DFT results

the product complex of the gas-phase protolysis Ru(Me-amd)2(CO)2 + CH3OH → Ru(Me-amd)(CH3O)(CO)2 + HMe-amd (singlet; HMe-amd: N,N'-dimethylacetamidine, Me-amd: N,N'-dimethylacetamidinate) was studied in PW6B95-D3(BJ)//ωB97X-D3(BJ) (remark: not checked against measurements), where its H − H(separated reactants) at 298 K equals -42.8 kJ/mol.
Within r2SCAN+rVV10 with HSE06 band edges, a rhodium substitutional on molybdenum in 3R-MoS2 [R3m] (at the chemical-potential limit giving the lowest formation energy, Δμ(Rh) = -1.17 eV, Δμ(Mo) = -2.38 eV (elemental references)) (remark: not checked against measurements) is found to have a defect formation enthalpy with the Fermi energy at midgap of 2.86 eV.
Within DFT (PBEsol), anti-site disordering in tetragonal Al3V [I4/mmm] (D0₂₂, LRO parameter 0.75 on a scale from 0 (random) to 1 (ordered), ferromagnetic initial moments) is found to have a site-averaged absolute magnetic moment of 0.00 μ_B and a maximum magnitude of the on-site magnetic moment of 0.14 μ_B.
Within r2SCAN+rVV10, the band of the Hf-O stretch of O bonded to Hf and Si (mixed with the Si-O stretch of O bonded to Hf and Si; one mode per cell) at the reacting site after the step Hf-O-H* + SiMe3(NMe2) → Hf-O-SiMe3* + HNMe2 (earlier: HfCl4 binds at O-H and loses Cl as HCl, then H2O replaces the grafted group's Cl with OH, releasing HCl (three times)) on α-cristobalite SiO2(101) with 4.9 single silanols per nm² (1.6 nm² cell) (remark: such values missed their lab check in r2SCAN+rVV10; the product may have lower forms) is found to have a harmonic vibrational frequency of 491 cm-1 and a harmonic wavenumber ν̃ of the deuterated analogue (D instead of H) of 460 cm-1.
Within LAK on r2SCAN geometries, an H atom (neighbours Ga at 1.60 Å (which has 3 O); nearest O at 2.56 and 2.64 Å) at an O vacancy holding two H (charge +2; as one H on metal and a hydroxyl; the missing O was bonded to 3 Ga; nearest metals Ga at 1.9 Å, Ga at 2.3 Å, Ga at 2.5 Å, Ga at 2.7 Å and Ga at 2.9 Å) in Ga2O3 in the amorphous state (remark: such values missed their lab check, which had only other elements; a learned potential made the glass) is found to have a ²H quadrupolar coupling constant (C_Q) of 0.067 MHz and an asymmetry parameter of the nuclear quadrupole interaction of 0.05.
Within rev-vdW-DF2, the band of the N-H stretch of weakly hydrogen-bonded NH bonded to three Al (one mode per cell) at the reacting site before the step O-H* + HfCl4 → O-HfCl3* + HCl on AlN(10-10), with one OH on each top Al and one H on each top N (0.9 nm² cell) is found to have a mean length of the bonds involved in the stretch of 1.038 Å.
a Si dangling bond (backed by three O) with Al in place of the Si near the interface of SiO2 on Si0.75Ge0.25(001) strained to Si (a-SiO2 side of interface 2, d = 3.6 Å) was studied in HISS (remark: one site in one model; shallow levels aren't counted), where its charge state stable throughout the band gap of Si0.75Ge0.25 equals 0.00 e.
Within PBEsol on rescaled r2SCAN geometries, a freestanding [110]-oriented nanowire, 1.14 nm in diameter, of tetragonal AlTi [P4/mmm] (indices of the four-atom cell, 18 atoms per repeat, Al9Ti9) is found to have a maximum magnetic moment per atomic site of 1.05 μ_B, an algebraically smallest magnetic moment on any atom (largest moment defined as positive) of -0.47 μ_B and a sum of local magnetic moments per 18-atom cell of 2.47 μ_B.
Within RPBE//r2SCAN+rVV10, the reaction I(g) → I(surface) on Si(111) slab with I surface coverage of 2.6 atoms per square nanometre, built from the bare (2×2) surface with adatoms and rest atoms (surface unit cell of 1.53 nm²) (remark: r2SCAN+rVV10 missed its lab check on metals; a rebuilt layer, which a real surface needn't reach) is found to have an average reaction energy from zero to this coverage of -2.57 eV.
A fluorine substitutional on oxygen in orthorhombic O3PbZr [Pbam] (Wyckoff site 4g with 2 Zr and 1 Pb neighbors at an average distance of 2.21 Å) was studied in DD-RSH-CAM (remark: this charge state isn't settled), where its distance between F and its nearest neighbor Zr in the +1 charge state equals 2.18 Å, its F off-site displacement, q = +1 equals 0.24 Å, its distance between F and its nearest neighbor Zr in the -3 charge state equals 2.25 Å and its F off-site displacement, q = -3 equals 1.08 Å.
Migration of the phosphorus interstitial in hexagonal CW [P-6m2] (resting configuration: P substituting for C, displaced C atom pushed off its site, minimum-diffusivity direction [001]) was studied in RPBE + harmonic transition-state theory on rescaled r2SCAN geometries and vibrations (remark: not checked against measurements; the small cell strains the interstitial, raising its energy; the small cell strains the saddle, raising its energy; the barrier within one plane is at rougher settings; one saddle of the network is mostly a move of host atoms, with an assumed prefactor; one hop wasn't confirmed by a DFT saddle, so a barrier may be higher; most of the impurity would be trapped at vacancies, so a measured diffusivity would be lower), where its log10 of the diffusion coefficient in m²/s at 100 °C equals -66.9, its log10 of the diffusion coefficient in m²/s at 400 °C equals -40.1, its log10 of the diffusion coefficient in m²/s at 800 °C equals -27.7, its effective activation energy of diffusivity, −k_B d(ln D)/d(1/T), at 400 °C equals 4.44 eV and its log10 of the diffusion pre-exponential factor D_0 (m²/s) at 400 °C equals -6.8.
Within r2SCAN with half a core hole, an O atom (neighbours Ga at 1.80 Å (which has 4 O), Ga at 1.83 Å (4 O), In at 2.17 Å (6 O)) in amorphous InGaZnO4 of low density (5.53 g/cm³) (defect-free, quenched sample 7, 1 eV broadening, energy scale calibrated to ZnO's measured peak) (remark: such values missed their lab check; a learned potential made the glass) is found to have an O K-edge onset energy (σ = 0.25 Mb) of 532.60 eV, an intensity-weighted mean energy of the O K-edge absorption (528–548 eV) of 539.43 eV, an energy of the 1st of 2 peaks in the oxygen K-edge X-ray absorption spectrum of 537.2 eV and an O K-edge photoabsorption peak location (no. 2 of 2) of 539.2 eV.